First-principles data

Formula & Case & Method & Remark & Absolute IR intensity A per cell (E-field perpendicular to the surface) [km/mol] \\
\hline
clean, 2×1-reconstructed (001) face of silicon & band of the rock of AsH2 bonded to Si (one mode per cell) at the reacting site after the step AsH3(g) → AsH2* + H* (at the two atoms of one dimer (bare Si and bare Si)), slab model with a cell area of 2.4 nm² & PBEsol & not checked against measurements; the product may have lower forms & 2.4 \\
(0001) surface of β-Si$_{3}$N$_{4}$ bearing 6.0 NH$_{2}$ and 6.0 NH per square nanometer & band of the wag of NH2 bonded to Hf and Si (the lower in wavenumber of 2 such; one mode per cell) at the reacting site after the step N-HfCl3* + NH3 → N-HfCl2(NH2)* + HCl (earlier: HfCl4 binds at N-H and loses Cl as HCl), slab model with a cell area of 1.5 nm² & r2SCAN+rVV10 & not checked against measurements; the product may have lower forms & 85 \\